r²SCAN gives CaIr6Si4 (space group P-6m2) a Drude plasma energy ħΩ_p of 3.40 eV, an RMS Fermi velocity of 4.86 ×10⁵ m/s, a ρλ of 21.9 ×10⁻¹⁶ Ω m², a minimum plasma energy ħω_p of 3.33 eV, a highest plasma frequency ω_p in any direction of 3.55 eV and a ρλ along the most favorable axis of 20.4 ×10⁻¹⁶ Ω m².